Calculated properties

GGA-PBEsol predicts that the band of the antisymmetric deformation of CH3 bonded to C (2 modes per cell) at the reacting site after the step O-H* + Ru(EtCp)(dmpd) → O-Ru(EtCp)* + Hdmpd (dmpd = 2,4-dimethylpentadienyl) on α-cristobalite SiO2(101) with 4.9 single silanols per nm² (1.6 nm² cell) (remark: not checked against measurements; the product may have lower forms; rough, from few k-points) has an in-plane infrared intensity I_x + I_y per cell of 10 km/mol.
GGA-PBEsol predicts that the band of the Ge-Si stretch of SiH3 bonded to Ge (mixed with the motion of the slab's own bonds; one mode per cell) at the reacting site after the step SiH4(g) → SiH3* + H* (at neighbouring atoms of two dimers in one row (bare Ge and bare Ge)) on clean Si(001)-2×1 (2.4 nm² cell) (remark: not checked against measurements; the product may have lower forms; rough, from few k-points) has an in-plane infrared intensity I_x + I_y per cell of 0.7 km/mol.